Computed values

compound & symmetry & case & method & principal ¹³C hyperfine coupling constant of smallest magnitude [MHz] & ¹³C hyperfine principal value A$_2$ (intermediate in magnitude) [MHz] & largest-magnitude principal value of the ¹³C hyperfine tensor [MHz] & core-polarization contribution to the ¹³C isotropic hyperfine coupling constant [MHz] \\
\hline
C & Fd-3m & Al on C's site next to S on C's site, charge 0, spin 1/2, about Cs symmetry, nucleus: C with 3 C at 1.48 to 1.55 Å and 1 S at 1.71 Å, 1.71 Å from the atom with the most spin, mean of 2 alike & HSE06 hybrid DFT & 136 & 137 & 195 & -19.9 \\
4H-SiC & - & Al at the Si position complexed with O at the C position ($\mathrm{Al_{Si}}$–$\mathrm{O_{C}}$), 4H polytype, charge 0, spin 1/2, on the hexagonal site of C and the quasi-cubic site of Si, about C1 symmetry, nucleus: C with 4 Si at 1.87 to 1.89 Å, 4.6 Å from the atom with the most spin & HSE06 hybrid DFT & 18.0 & 18.1 & 22.8 & -1.24 \\